DFT results

| Crystal | Space group | Theory | Formation energy per atom [eV/atom] |
|---|---|---|---|
| triclinic TiRb4O4 | P-1 | r2SCANh | -2.2 |
| thortveitite-type Sc2Ge2O7 | C2/m | r2SCAN meta-GGA | -2.8 |
| monoclinic WNa5SbSe2S6 | Pm | r2SCAN meta-GGA | -0.9 |
| orthorhombic B2AsP | Pca21 | r2SCAN meta-GGA | -0.3 |
| Rb2AgSbTe4 | Fddd | r2SCAN+rVV10 | -0.6 |
| tetragonal NaSr2O5P | I4/mcm | r2SCAN meta-GGA | -2.8 |
| orthorhombic Cs3SbO4 | Pmmn | r2SCAN+rVV10 | -1.8 |
| monoclinic HfZn4S6 | P2/m | r2SCAN+rVV10 | -1.1 |
| tetragonal Zn2PI | I-42d | r2SCAN meta-GGA | -0.5 |
| rhombohedral Sn8Ti13N7 | R3m | r2SCAN meta-GGA | -1.1 |
| monoclinic MgCa3Te4O16 | P2 | r2SCAN meta-GGA | -1.9 |
| rhombohedral SrCs2P2O6 | R-3m | r2SCAN meta-GGA | -2.6 |